First-principles data

crystal & symmetry & method & remark & ΔEf [eV/atom] \\
\hline
LaCoNiGa5 & Imm2, orthorhombic & BLYP & - & -0.37 \\
AlInP2 & Cm, monoclinic & DFT-PBEsol & - & -0.38 \\
In3Al2N4As & R3m, rhombohedral & WC & doubtful: it includes the strain energy of another functional's geometry & -0.40 \\
MgZn2Ir & Fm-3m, cubic & DFT-PBEsol & - & -0.25 \\
Mo3GeSi2 & P4/mmm, tetragonal & PET-MAD-S 1.6 (machine-learned potential) & - & -0.05 \\
Zn2F3I & Cm, monoclinic & vdW-DF3-opt1 & - & -1.80 \\
Li5H4F & C2/m & DFT-HSE06 & - & -0.96 \\
KBC & P-6m2, hexagonal & DFT (LDA) & - & 0.09 \\
Cd3Zn2S4Te & Imm2, orthorhombic & DFT-PBEsol & - & -0.61 \\
TaSi & P-6m2 & TM & - & -0.40 \\
Zr3Ti5N4 & Imm2, orthorhombic & DFT-r2SCAN & - & -1.39 \\
Ti4N3 & Cmmm, orthorhombic & vdW-DF2 & - & -1.74 \\
CsNaO & P4/nmm & DFT-HSE06 & - & -1.05 \\
FeIr3 & I4/mmm & DFT-PBEsol & - & -0.04 \\
MgMoSe4 & P2/c & TM & - & -0.45 \\
ScPdP & P-62m, hexagonal & vdW-DF2 & - & -1.05 \\
CsAg2TlCl4 & P2/m, monoclinic & DFT-PBEsol & - & -0.92 \\
Sn3GeTe4 & P3m1, trigonal & vdW-DF3-opt2 & - & -0.14 \\
Rb4PdPtH4 & Cmmm, orthorhombic & DFT-HSE06 & doubtful: it includes the strain energy of another functional's geometry & -0.33 \\
Ta3Nb5 & P4/mmm, tetragonal & DFT-HSE06 & - & 0.00 \\
AgBa2ReO6 & Fm-3m, cubic & vdW-DF-cx & - & -2.27 \\
BaMgGe & Pnma, orthorhombic & DFT-r2SCAN & - & -0.59 \\
defect stannite ZnGa2S4 & - & DFT-r2SCAN & - & -0.90 \\
HgZnS2 & Pna21, orthorhombic & DFT-r2SCAN & - & -0.61 \\
In4AlAs2Sb3 & Cm, monoclinic & GAM & - & 0.02 \\
Nb6WAl & Pm-3 & DFT-r2SCAN & - & -0.14 \\
LaYPdZn & Amm2, orthorhombic & BEEF-vdW & - & -0.56 \\
InGa5N6 & P31m, trigonal & DFT-r2SCAN & - & -0.54 \\
Ti2Ta2SeS & Imma, orthorhombic & DFT (LDA) & doubtful: it includes the strain energy of another functional's geometry & -0.90 \\
In4Sn2SeS & I-4, tetragonal & BEEF-vdW & - & -0.21 \\
BaSrZrPdO6 & F-43m, cubic & r2SCAN+D3(BJ) & - & -2.67 \\
CaLaSe2 & P4/mmm, tetragonal & SCAN+rVV10 & - & -2.21 \\